When the RhSnS(001) surface [No. 14] is calculated with r2SCAN, the work function is 4.78 eV.
When the (001) surface of Sc2Tc [I4/mmm] is calculated with r2SCAN, the work function is 3.03 eV.
When the Rh5Te8(0001) surface [No. 164] is calculated with r²SCAN+rVV10, the work function is 4.93 eV.
When the (130) surface of HfTi2N4 [Cmcm] is calculated with r2SCAN, the work function is 4.26 eV.
We ran r2SCAN on the ordered ErGa0.5Al1.5(01-15) surface [No. 166] and found that its work function is 3.69 eV.
When the (102) surface of Nb4GaB [P4/mcc] is calculated with r2SCAN, the work function is 4.14 eV.
We ran r2SCAN on the BaPdBi(0001) surface [No. 187] and found that its work function is 1.66 eV.
When the Li6Si(0001) surface [No. 166] is calculated with r2SCAN, the work function is 3.07 eV.
We ran r2SCAN on the Sc2Ir5GeB2(201) surface [No. 127] and found that its work function is 4.49 eV.
We ran r2SCAN on the Pd6Te(11-20) surface [No. 166] and found that its work function is 4.90 eV.
When the (111) surface of L12 Pt3In [Pm-3m] is calculated with r2SCAN, the work function is 4.90 eV.
We ran r²SCAN+rVV10 on the Ag(331) surface and found that its work function is 4.22 eV. In the lab, Ag (Fm-3m) shows a work function of 4.64 eV.
When the Ag3Al(102) surface [No. 59] is calculated with r2SCAN, the work function is 4.54 eV.
When the SrGaGe(10-13) surface [No. 194] is calculated with r²SCAN+rVV10, the work function is 3.47 eV.
When the Nb6OsPd(321) surface [No. 200] is calculated with r2SCAN, the work function is 3.85 eV.
When the Ti6CN(11-22) surface [No. 163] is calculated with r2SCAN, the work function is 4.08 eV.